| Formula | Case | Theory | Remark | Result |
|---|---|---|---|---|
| Si(001) surface covered with Si4O5N2 | Si dangling bond (backed by three Si, a centre of the Pb family) near the interface, 0.9 Å into the Si from interface 1, total charge 0, reaction: Si• + HF → Si-F + H | LC-ωPBE + transition-state theory with a kT/h prefactor | one path at one site in one model; a route with other bond changes is lower; the released atom ends up bonded, not free; an end point may not be fully relaxed; more than one step, with one saddle converged; not checked against measurements | log10 of the zero-point-corrected reverse rate per second (at 125 °C) -7.0; log10 of the zero-point-corrected reverse rate per second (at 400 °C) 1.4 |
| polar orthorhombic (Pca21) Hf0.5Zr0.5O2 with Cr on 6.25% of the cation sites and compensating vacancies on 1.56% of the O sites | stress-free, one quasi-random Hf15Zr15Cr2O63 cell | DFT (PBEsol) | not checked against measurements | lattice constant a 5.233 Å; lattice constant b 5.025 Å; lattice constant c 5.041 Å |
| short-circuited WN/wz-AlN/WN heterostructure (N-terminated electrodes, all layers (0001)-oriented) | 8 cation planes thick, NiAs-type WN strained to fit the film, abrupt single-domain model | r2SCAN+rVV10 | not checked against measurements | lower principal strain of the electrode to fit the film (positive if tensile) -3.2 %; higher principal strain of the electrode to fit the film (positive if tensile) -3.2 % |
| aqueous conversion of [Ta(C6H4O2)2(OH)(H2O)2] (pentagonal bipyramidal, singlet, ligand bound by 4 phenolic O) to [Ta(C6H4O2)(C6H5O2)(OH)2(H2O)2] (pentagonal bipyramidal, singlet, ligand bound by 3 phenolic O, protonated at phenolic O) | balanced by liquid water; ligand, in any protonation state: catecholate | ωB97M-V/SMD//B3LYP-D4 with 12 explicit outer waters and a learned potential's vibrations | not checked against measurements; unsure by about 10 kJ/mol | standard Gibbs energy change at 25 °C 30.0 kJ/mol |